DFT results

With MACE-MPA-0 (machine-learned potential), we obtain for a 2D sheet of Ga6Te2SeS3 (remark: doubtful: the cell and its end members may not have kept one structure) a ΔE_mix vs. isostructural 2D Ga2TeS and 2D Ga2SeS of -2.967 meV atom⁻¹.